α-cristobalite SiO2(101) slab with single (Q3) silanols at a coverage of 4.9 nm⁻², surface O atom (bonded to H and Si, and to Al of the adsorbate; level with the adsorbate-free surface's top heavy atom) beside intact adsorbed AlMe, θ = 0.61 nm⁻² | PBEsol ΔSCF on r2SCAN+rVV10 geometries (remark: its lab check passed, but had no case like this) | O 1s core-level binding energy (CLBE, from the surface's pre-adsorption vacuum level, aligned to one measured peak): 538.99 eV | O 1s core-level shift with respect to the substrate line: 1.05 eV
clean (0001) face of Al2O3 in the alpha phase, O atom (bonded to Mo, and to Al of the surface) of intact adsorbed MoOCl4, θ = 0.73 nm⁻² | r2SCAN ΔSCF on r2SCAN+rVV10 geometries (remark: its lab check passed, but had no case like this; partly dissociated, with a bond stretched by over 18%; a bond of the surface opens; less sure, as electrons probably drifted into a level that the hole pulls down) | O 1s core-level binding energy (CLBE, from the surface's pre-adsorption vacuum level, aligned to one measured peak): 537.37 eV | O 1s core-level shift with respect to the substrate line: 2.03 eV | core-hole screening contribution to the O 1s BE shift relative to the substrate signal: -1.44 eV
(100) surface of Si0.5Ge0.5 with each dimer capped by OH at silicon and H at germanium, the groups alternating sides along the row, surface O atom (bonded to Si, and to Mo of the adsorbate; level with the adsorbate-free surface's top heavy atom) beside the adsorbed product of the step O-H* + MoO2Cl2 → O-MoO2Cl* + HCl, θ = 0.82 nm⁻² | HSE06 ΔSCF on r2SCAN+rVV10 geometries (remark: its lab check passed, but had no case like this; one random arrangement of the alloy; the product may have lower forms; less sure, as electrons probably drifted into a level that the hole pulls down) | O 1s core-level binding energy (CLBE, from the surface's pre-adsorption vacuum level, aligned to one measured peak): 536.50 eV
O(2×2)/Ru(0001) surface with hcp-site O at 1/4 ML coverage, surface O atom (bonded to 3 Ru, and to Hf of the adsorbate; 0.1 Å above the adsorbate-free surface's top heavy atom) beside intact adsorbed HfCp(NMe2)3, θ = 0.99 nm⁻² | PBEsol ΔSCF on r2SCAN+rVV10 geometries (remark: its lab check passed, but had no case like this) | O 1s BE (vs. EF, one-point calibration to experiment): 530.95 eV
clean Si(100)-p(2×2) surface with asymmetric dimers, O atom (in C2H5O; bonded to C, and to Si of the surface) of reacted Si(OEt)4 (split into C6H15O3Si (on Si) and C2H5O (on Si)), θ = 0.85 nm⁻² | PBEsol ΔSCF on r2SCAN+rVV10 geometries (remark: its lab check passed, but had no case like this; other products may be lower) | O 1s core-level binding energy (CLBE, from the surface's pre-adsorption vacuum level, aligned to one measured peak): 536.73 eV
hydroxylated monoclinic HfO2(-111), with 2.3 terminal OH and 2.3 bridging OH per nm², surface O atom (bonded to 3 Hf, and to Hf of the adsorbate; 1.3 Å below the adsorbate-free surface's top heavy atom) beside reacted HfI4 (split into HfI3 (on Hf and O) and I (on Hf)), coverage 0.76 per nm² | r2SCAN ΔSCF on r2SCAN+rVV10 geometries (remark: its lab check passed, but had no case like this; other products may be lower) | O 1s core-level binding energy (CLBE, from the surface's pre-adsorption vacuum level, aligned to one measured peak): 535.43 eV | O 1s core-level shift with respect to the substrate line: 0.22 eV | O 1s BE shift from the substrate line (initial-state part only): 0.33 eV | core-hole screening contribution to the O 1s BE shift relative to the substrate signal: -0.11 eV
bare, unpassivated (101) surface of the anatase polymorph of TiO2, O atom (bonded to C, and to Ti of the surface) of intact adsorbed HCOOH, θ = 0.86 nm⁻² | HSE06 ΔSCF on r2SCAN+rVV10 geometries | O 1s core-level binding energy (CLBE, from the surface's pre-adsorption vacuum level, aligned to one measured peak): 538.32 eV | O 1s core-level shift with respect to the substrate line: 2.68 eV
hydroxyl-covered wurtzite-type ZnO(0001) bearing 5.6 bridge-bonded OH groups per square nanometer, surface O atom (bonded to Zn, and to Si of the adsorbate; accepting an H bond from O; 0.7 Å above the adsorbate-free surface's top heavy atom) beside reacted SiMe3Cl (split into C3H9Si (on O) and Cl (on Zn)), θ = 0.92 nm⁻² | HSE06 ΔSCF on r2SCAN+rVV10 geometries (remark: its lab check passed, but had no case like this; the slab has an unscreened polarization field; the slab's own field lowers the top's lines by roughly 0.2 eV against the substrate's; other products may be lower) | O 1s core-level binding energy (CLBE, from the surface's pre-adsorption vacuum level, aligned to one measured peak): 533.22 eV | O 1s core-level shift with respect to the substrate line: 0.10 eV
0.25 ML O(fcc)/Ir(111)-(2×2), surface O atom (bonded to Ir, and to C of the adsorbate; 0.8 Å above the adsorbate-free surface's top heavy atom) beside intact adsorbed benzene, θ = 0.98 nm⁻² | r2SCAN ΔSCF on r2SCAN+rVV10 geometries (remark: its lab check passed, but had no case like this; a bond of the surface opens) | O 1s BE (vs. EF, one-point calibration to experiment): 529.60 eV
pristine Mo(110), O atom (bonded to C, and to 3 Mo of the surface) of intact adsorbed acetone, θ = 0.89 nm⁻² | PBEsol ΔSCF on r2SCAN+rVV10 geometries | O 1s BE (vs. EF, one-point calibration to experiment): 532.04 eV
ZrO2/SiO2/Si(001), mean line of the regular O atoms inside the amorphous SiO2 on the channel's lower face in a stack | PBEsol ΔSCF on HSE06 geometries (remark: one small model of the interface; includes this model's interface dipole) | O 1s core-electron binding energy (CEBE) from the Si VBM, anchored to one measured line: 532.43 eV
bare (100) face of MgO, O atom (bonded to Mo, and to Mg of the surface; O-Mo 1.71 Å, O-surface Mg 2.18 Å) of intact adsorbed MoO2Cl2, θ = 0.71 nm⁻² | r2SCAN ΔSCF on r2SCAN+rVV10 geometries (remark: its lab check passed, but had no case like this; a bond of the surface opens; less sure, as electrons probably drifted into a level that the hole pulls down) | O 1s core-level binding energy (CLBE, from the surface's pre-adsorption vacuum level, aligned to one measured peak): 535.78 eV | O 1s core-level shift with respect to the substrate line: 1.91 eV | core-hole screening contribution to the O 1s BE shift relative to the substrate signal: -0.96 eV